DFT results

GGA-PBEsol predicts that TiWN2 (P3m1) has a near-Fermi-level density of states (DOS, window half-width ≈ 0.4 eV) of 0.576 states/eV per atom.
LDA gives LaAg<sub>2</sub>O<sub>4</sub> (C2/c, monoclinic) a near-Fermi-level density of states (DOS, window half-width ≈ 0.4 eV) of 0.484 states/eV per atom.